Computed values

When Sc3Zr3VBi2 in P-62m is calculated with DFT-PBEsol, the average DOS within approximately ±0.2 eV of the Fermi level is 0.988 states/eV per atom.
When Rb2CaF2I2 in #139 is calculated with DFT-r2SCAN, the ΔHf is -2.71 eV per atom.
We ran DFT-PBEsol on Mg4Ge3Se5Te2 in #160 (ε_biax = -1% in the (0001) plane) and found that its harmonic mean of the directional hole effective masses is 0.549 m₀, its strain energy per atom is 1.642 meV per atom and its mean biaxial stress (tension positive) is -1.157 GPa.
When Ta4Ru2NiAl9 in #99 (ε_biax = -3% in the (001) plane) is calculated with DFT-r2SCAN, the average DOS within approximately ±0.4 eV of the Fermi level is 0.590 states/eV per atom, the strain energy per atom is 16.98 meV per atom and the mean biaxial stress (tension positive) is -6.278 GPa.
When La3Pd2O7 in #139 is calculated with DFT-HSE06, the average DOS within approximately ±0.4 eV of the Fermi level is 0.112 states/eV per atom.
When In7NAs6 in #160 (ε_biax = -0.8% in the (0001) plane) is calculated with DFT-HSE06, the calculated bandgap energy is 0.00 eV.
When CdSiF6 in #148 is calculated with MS2, the ΔHf is -2.77 eV per atom.
When Ag2SnPbTe4 in Fmm2 is calculated with vdW-DF3-opt2 (remark: doubtful: it includes the strain energy of another functional's geometry), the ΔHf is -0.08 eV per atom.